DFT results

compound & case & method & remark & mean Br-Zr ICOHP for added Br bonded to 2 Zr [eV] & ICOBI-derived mean bond order of Br–Zr bonds formed by added Br having 2 Zr in the first coordination shell \\
\hline
initially unpassivated ZrN(100) with bromine adsorbed to an areal density of 9.5 atoms/nm² & 0.84 nm² cell & r2SCAN+rVV10 & from a provisional projection & -3.05 & 0.58 \\